First-principles data

Calculations on Cu substituting for Ti at the Σ3 (112)[1-10] symmetric tilt grain boundary in rock-salt TiN (substituting for Ti 1.2 Å from the boundary plane, one solute atom per 0.88 nm²) with DFT (r2SCAN) (remark: not checked against measurements) yield a segregation energy from a substitutional site in bulk TiN (negative if bound) of -0.89 eV.